Simulation summary

vdW-DF gives cubic Pd$_{6}$BBi$_{2}$(111) (space group #225) (film thickness 14.5 Å) (remark: doubtful: it includes the strain energy of another functional's geometry) a surface energy σ of 0.66 J m-2.
HSE03 gives the point defect Co$_{Al}$ (6-fold site) in rhombohedral Nb$_{6}$Al$_{7}$ (space group #166) (substituted fraction x = 1/28) a mean density of states in a window of roughly ±0.4 eV centred on E$_{F}$ of 0.470 states/eV per atom.
PBEsol predicts that orthorhombic Fe$_{2}$GeO$_{5}$(001) (space group #63) (film thickness 14.2 Å) has a mean density of states in a window of roughly ±0.2 eV centred on E$_{F}$ of 0.357 states/eV per atom, a spin polarization P close to the Fermi level of 5.87 % and a largest on-site spin moment of 3.648 μB.
rev-vdW-DF2 predicts that hexagonal Rh$_{3}$Pt (space group #194) has a mean density of states in a window of roughly ±0.2 eV centred on E$_{F}$ of 1.863 states/eV per atom.
SevenNet-l3i5+D3(BJ) (machine-learned potential) gives monoclinic BaSe$_{2}$O$_{5}$ (space group #15) a B$_{0}$ of 25 GPa.
HSE06 predicts that monoclinic Na$_{2}$CdSiSeS$_{3}$ (space group #8) has a volumetric mass density of 3.432 g/cm3, an average nearest-neighbor distance ⟨d$_{NN}$⟩ of 2.413 angstrom, an a of 6.526 angstrom, a unit-cell edge length b of 10.31 angstrom, a c of 6.030 angstrom and a conventional-cell β of 120.3 °.
r2SCAN predicts that the (110) surface of Au3Cu (space group Pmmm) (4.1 Å film) has an average nearest-neighbor distance ⟨d$_{NN}$⟩ of 2.675 angstrom, a slab thickness between the outermost nuclei of 2.088 angstrom and a minimum distance between any two atoms of 2.607 angstrom.
r2SCAN gives a slab model of the (001) surface of Ba$_{2}$Sr$_{2}$Zn (slab thickness of about 13 Å, indexed in the ordered cell, Sr atoms nearest the surface replaced with La) a mean density of states in a window of roughly ±0.2 eV centred on E$_{F}$ of 2.196 states/eV per atom.